Computed values

Engel's salt (KMgH9C2O10), O_i^{×}, 46 atoms per supercell by DD-r2SCANH → theoretical HOMO-LUMO gap 7.617 eV, net spin magnetization integrated over the cell 2 μB, maximum local spin moment 1.755 μB
triclinic Si8Ge3Sn5 in P1, Vac_Si^{×} (site 6 of 8), 32 atoms per supercell by DFT-HSE06 → theoretical HOMO-LUMO gap 0.000 eV